Simulation summary

crystal, symmetry, functional, ε_misfit on Si(111) (best simple lattice match) [%]
MnNi2, I41/amd, DFT (r2SCAN), 10.0
monoclinic NbAlO4, "C2/m, #12", DFT (r2SCAN), 2.2
Rb2SiAs2, "Ibam, #72", DFT (r2SCAN), 5.3